First-principles data

LDA predicts that beta-lithium nitride (+2.25% biaxial strain in (10-10), no Poisson relaxation) has an energy relative to the unstrained cell of 3.909 meV/atom and a mean in-plane stress, positive in tension of 3.945 GPa.